First-principles data

Q: What does GGA-PBEsol give for the v_Ru–C_i complex in Ru (ruthenium) (P6_3/mmc, No. 194) (remark: not checked against measurements)?
A: The defect formation energy relative to the lowest-energy C site is 2.05 eV.

Q: What does RPBE give for the v_Ir–C_i complex in Ir (iridium) (Fm-3m, No. 225) (remark: not checked against measurements)?
A: The defect formation energy relative to the lowest-energy C site is 0.47 eV.

Task: estimate the r²SCAN result for the v_Lu–C_i complex in LuSi (lutetium monosilicide) (Cmcm, No. 63) (in a hole beside the vacant site) (remark: not checked against measurements; probably only metastable against splitting into two defects).
Answer: relative formation energy of C (most stable site = 0) under extreme Lu-rich conditions, at which a native defect forms at no energy cost 5.74 eV, relative formation energy of C (most stable site = 0) under extreme Si-rich conditions, at which a native defect forms at no energy cost 1.14 eV and formation energy relative to the most stable C site, at the midpoint of the chemical potential range 2.92 eV